Simulation summary

With r²SCAN, we obtain for Ni3In(1 1 1) (Pm-3m, cubic) a vacuum work function of 4.6 eV.

With r²SCAN+rVV10, we obtain for NbN (Fm-3m) a magnetic moment of 0.0 μ_B/atom.

Calculations on ordered TaTe0.5S1.5 (P21/m, monoclinic) with r²SCAN yield a theoretical Eg of 0.0 eV.

With r²SCAN+U, we obtain for LuV2O6 (P-1, triclinic) a highest magnetic moment on any atom of 0.70 μ_B and a magnetic polarization J of 0.00 T.

Calculations on C4H4N8 (P21/c) with HSE yield a theoretical direct band gap of 4.26 eV.

Calculations on K4ZnAs2 (R-3m, rhombohedral) with r²SCAN yield a K0 of 17 GPa.

With r²SCAN, we obtain for Zr3WN6 (Ia-3, cubic) an electron density-of-states effective mass of 0.72 m₀, a valence-band DOS effective mass of 1.50 m₀, a minimum energy separation to the next conduction band for states near the CBM of 0.33 eV, an effective electron mass mn* in the direction of lowest mass of 0.77 m₀, an electron effective mass in the heaviest direction of 0.77 m₀ and a splitting between the spin-up and spin-down conduction band minima of 0.00 eV.

With r²SCAN, we obtain for Y3Fe5Al19 (Cmcm) a highest magnetic moment on any atom of 1.85 μ_B, a magnetic polarization J of 0.00 T, a magnitude of the spin polarisation of the Fermi-level density of states of 0.00 % and a lowest energy among non-FM spin configurations, referenced to FM of -37 meV per magnetic atom.

With HSE, we obtain for CuBe2GaS4 (I-4, tetragonal) a theoretical Eg of 3.4 eV.

Calculations on Sr5Ag2O8 (I4/mmm, tetragonal) with r²SCAN yield a cell volume per atom of 15 A^3/atom.

Calculations on Co2VAl(3 3 1) (Fm-3m, cubic) with r²SCAN yield a vacuum work function of 4.2 eV.

With r²SCANh, we obtain for In3AlP4 (P-43m) a cell volume per atom of 24 A^3/atom.